## amorphous Si3N4, surface groups: 4.3 NH2/nm² + 4.3 NH/nm², reaction [C2F3O2]* + HfCp(NMe2)3 → NMe2* + [C2F3O2]Hf(C5H5)(NMe2)2 (HfCp(NMe2)3 = (cyclopentadienyl)tris(dimethylamido)hafnium) at a full inhibitor layer of CF3COOH (bound by CF3COOH + NH2* → C2O2F3* + NH3; 3.4 per nm²), less one molecule per cell,, lateral cell area 1.16 nm², under 10 Pa of gas
transition-state theory on ωB97M-V//r2SCAN+rVV10 results
remark: not checked against measurements; a higher saddle may lie on the way; an unconfirmed saddle; its edge-sharing tetrahedra may be unusually reactive; one patch of a glass that a learned potential made; the slab has a lower form; with estimated vibrations
log10 of the net rate per site in s⁻¹, ignoring competing reactions (150 °C): -33.4
log10 of the net rate per site in s⁻¹, ignoring competing reactions (250 °C): -28.2
log10 of the net rate per site in s⁻¹, ignoring competing reactions (350 °C): -24.7

## H2S on an a-SiO2 surface with an OH density of 4.1 nm⁻², intact molecule, surface coverage 0.69 nm^-2
HSE06-D3//r2SCAN+rVV10 results
remark: the same calculation in r2SCAN+rVV10 missed its lab check; one small patch, and a learned potential made the glass; the surface is metastable, as it has a lower form
adsorption energy (negative if bound): -0.56 eV

## [Sr(C4H4O6)(H2O)7] in water, capped square antiprismatic, singlet, ligand bound by 2 carboxyl O, protonated at alcohol O ×2; ligand, in any protonation state: L-tartrate
B3LYP-D4/C-PCM with no outer waters results
O-H bond length of the most positive H: 0.970 Å
zero-point energy: 673.8 kJ/mol
coordination number of Sr: 9

## cubic RhAl (space group Pm-3m, No. 221), antisite disorder, degree of long-range order η = 0.51, 1 for perfect order, 0 for a random alloy
PBEsol results
remark: the lattice partly rebuilt itself on relaxing; a cell changed shape, which a film might not allow; not fully relaxed
shortest distance from Al to the nearest Al: 2.52 Å
shortest distance from Al to the nearest Rh: 2.34 Å
shortest distance from Rh to the nearest Rh: 2.52 Å

## amorphous InGaZnO4 of low density (5.53 g/cm³), O atom (bonded to 1 In, 1 Ga and 1 Zn at 1.81 to 2.10 Å) (the higher in coupling of 2 such), defect-free, quenched sample 1
r²SCAN results
remark: such values missed their lab check; a learned potential made the glass
quadrupole coupling C_Q of ¹⁷O: 5.02 MHz
field-gradient asymmetry η: 0.27

## gaseous Mo(CO)(CNMe), name: carbonyl(methyl isocyanide)molybdenum
ωB97M-V//ωB97X-D3(BJ) results
remark: a ground state's spin is unsure
change in the cation's energy on relaxing from the neutral's geometry: -0.96 eV

## SiF4* on Mo(110)
detailed balance with unit sticking on optB88-vdW//rev-vdW-DF2 results
remark: the same calculation in rev-vdW-DF2 missed its lab check on binding energies
log10 of the desorption rate constant in s⁻¹ (200 °C): 12.1
log10 of the desorption rate constant in s⁻¹ (300 °C): 12.5
log10 of the desorption rate constant in s⁻¹ (400 °C): 12.7

## amorphous ternary oxide containing gallium and zinc in a mole ratio of 1 to 1, O atom (neighbours Ga at 1.83 Å (which has 3 O), Zn at 1.94 Å (4 O), Ga at 1.99 Å (5 O); 5.79 Å from the defect) at an O vacancy holding one H (charge 0; as H on metal; the missing O was bonded to 2 Ga and 1 Zn; nearest metals Zn at 1.9 Å, Ga at 1.9 Å, Ga at 2.3 Å, Zn at 3.3 Å and Ga at 3.3 Å)
LAK on r2SCAN geometries results
remark: a learned potential made the glass; this form is never the stable one in HSE06
net s spin on the atom (in its PAW sphere): 0.004 electrons
net p spin on the atom (in its PAW sphere): 0.088 electrons

## N adsorbed on clean Al(110), coverage 17.8 nm⁻², periodic surface cell, 0.90 nm² in area
r2SCAN+rVV10 results
remark: a rebuilt layer, which a real surface needn't reach
mean Bader charge before the modification (lifted surface Al bonded to 3 N of the added atoms): 0.00 e
mean Bader charge after the modification (lifted surface Al bonded to 3 N of the added atoms): 2.45 e
mean length of the intact back bonds to Al before the modification (lifted surface Al bonded to 3 N of the added atoms): 2.787 Å
mean length of the intact back bonds to Al after the modification (lifted surface Al bonded to 3 N of the added atoms): 3.034 Å

## SiH2I2 adsorbate on hydroxylated hexagonal wurtzite ZnO(10-10) with surface densities of 3.0 nm⁻² terminal OH, 3.0 nm⁻² bridging OH and 3.0 nm⁻² H2O, coverage 0.75 per nm², reacted: split into SiOH3I (with OH from the surface, unbound) and I (on Zn), 1 I-Si bond opened
rev-vdW-DF2//r2SCAN+rVV10 results
remark: not checked against measurements; other products may be lower
reactive adsorption energy from the gas (negative if exothermic): -1.80 eV

## isolated slab with 8 metal-atom layers built from bulk ferroelectric Pca21 ZrO2 in the (001) orientation, polar axis: c, cell area: 27 Å², adsorbed H2O: 2 per face, H⁺ moved from positive to negative face: 1
r2SCAN+rVV10 results
remark: not checked against measurements
surface stress along the cell's 5.06 Å edge (positive if tensile): 0.24 N/m
surface stress perpendicular to the cell's 5.06 Å edge (positive if tensile): -1.05 N/m
magnitude of the shear surface stress along the cell's 5.06 Å edge: 1.02 N/m

## orthorhombic HfO2 (space group Pca21, No. 29), Be_Hf defect
HSE06 results
remark: this charge state isn't settled
distance from the Be atom to its nearest neighbour, O (charge +2): 1.62 Å
displacement of the Be atom from the lattice site (charge +2): 0.94 Å
distance from the Be atom to its nearest neighbour, O (charge +1): 1.58 Å
displacement of the Be atom from the lattice site (charge +1): 0.98 Å
distance from the Be atom to its nearest neighbour, O (charge 0): 1.62 Å
displacement of the Be atom from the lattice site (charge 0): 0.81 Å

## the gas-phase dissociative electron attachment e⁻ + SiMe(vinyl) → SiMe + C2H3⁻
CCSD(T)//ωB97X-D3(BJ) results
remark: not checked against measurements
thermochemical threshold energy at 0 K: 2.97 eV

## a-MoO3 surface (4.1 OH nm⁻²) representing the native oxide of molybdenum, reaction O-H* + RuO4 → O* and (RuO4·H)*, lateral cell area 1.46 nm², under 10 Pa of gas
transition-state theory on optB88-vdW//r2SCAN+rVV10 results
remark: r2SCAN+rVV10 missed its lab check on sticking probabilities; a lower path may exist; one patch of a glass that a learned potential made; with estimated vibrations
log10 of the rate constant of the reaction from the adsorbed state in s⁻¹ (250 °C): 1.9

## two-atom system of uncharged Xe and Os in free space, most stable electronic state found within the spin-unrestricted approach
scalar-relativistic r2SCAN results
net number of unpaired spins (0.9 Å apart): 0.00
net number of unpaired spins (1 Å apart): 0.00
net number of unpaired spins (1.1 Å apart): 0.00
net number of unpaired spins (1.2 Å apart): 2
net number of unpaired spins (1.3 Å apart): 2
net number of unpaired spins (1.4 Å apart): 2

## a free-standing (-111) film of 6 cation layers cut from monoclinic (P21/c) ZrO2, bare, doped with 1 Si for Zr per 44 Å² cell, dopants in the outermost cation layer
r2SCAN on r2SCAN+rVV10 geometries results
remark: not checked against measurements
solution energy (taking up α-cristobalite and giving off monoclinic ZrO2): 1.013 eV per Si
change on doping in the vacuum-level step (face near the dopants minus far face): 0.70 eV

## splitting of surface-bound CH3C(CH)(CH2)NH2 into surface-bound CH3C(C)(CH2)NH2 and one hydrogen adatom on the (001) face of beta-Mo2N terminated by molybdenum and nitrogen
rev-vdW-DF2 results
C-H distance in the transition state (breaking bond): 1.43 Å
magnitude of the transition state's imaginary frequency (rigid slab): 510 cm-1
net Bader charge on the adsorbate in the transition state: -1.13 e
zero-point correction to the forward barrier: -0.12 eV

## reaction of H2O with Si2H6 in water to give SiH2(OH)(SiH3) and H2, 1 mol dm⁻³ in pure water, undissociated forms, no explicit solvent
ωB97M-V/SMD//B3LYP-D4 results
remark: checked against only a few measurements
Gibbs energy of reaction at 25 °C: -48.6 kJ/mol
electronic energy of reaction: -36.1 kJ/mol

## gaseous LaOBr⁺, doublet, cation of: bromooxolanthanum
ωB97X-D3(BJ) results
Hirshfeld charge on the La atom: 1.40 e
Hirshfeld charge on the O atom: -0.26 e
Hirshfeld charge on the Br atom: -0.14 e
Hirshfeld spin population on the La atom: 0.04
Hirshfeld spin population on the O atom: 0.93
Hirshfeld spin population on the Br atom: 0.03

## triclinic HfZrO4 (space group P-1, No. 2), P_i defect, ordered phase of the alloy, optimal growth conditions for incorporation, P chemical potential 0 eV relative to its elemental reference
r2SCAN with HSE06 band edges results
remark: a lower state may be missing; an unsure finite-size correction; not checked against measurements
formation energy with Fermi level at valence band top (charge +5): -9.60 eV
formation energy with Fermi level at valence band top (charge +4): -6.92 eV

## loss of O⁻ from GeOCl on gas-phase electron attachment to leave neutral GeCl
ωB97M-V//ωB97X-D3(BJ) results
remark: not checked against measurements
thermochemical threshold energy at 0 K: 2.47 eV

## a-In–Ga–Zn–O with cation ratio In:Ga:Zn = 2:2:1, O atom (bonded to 1 In and 2 Ga; 3.94 Å from the defect) at interstitial H (charge -1; as a hydroxyl; nearest metals Ga at 2.3 Å, In at 2.4 Å, In at 2.4 Å, Zn at 2.5 Å and Ga at 2.5 Å)
LAK on r2SCAN geometries results
remark: such values missed their lab check; a learned potential made the glass; it may ionize in a larger cell; metals trap two of the electrons, and in HSE06 such forms are almost never as stable as charge +1
quadrupole coupling C_Q of ¹⁷O: 5.35 MHz

## AlH2I adsorbed on Al/Ir-terminated IrAl(110)
r2SCAN+rVV10//rev-vdW-DF2 results
remark: the same calculation in rev-vdW-DF2 missed its lab check; a bond is so stretched that an adsorbate may be little more than its pieces
adsorption energy (negative if bound): -4.28 eV
formation energy (against Al(s), HI(g) and H2(g)): -4.27 eV

## unmodified silver (111), ordered monolayer of the thiol C12H10S (R-SH → RS* + ½ H2, R = biphenyl-4-yl), 4.63 molecules per square nanometre, with 2 in the computational cell
rev-vdW-DF2 results
remark: this kind of calculation missed its lab check; without the metal adatoms that real thiolates bind; such tilts were far too large
mean tilt of the tails from the surface normal: 25 degrees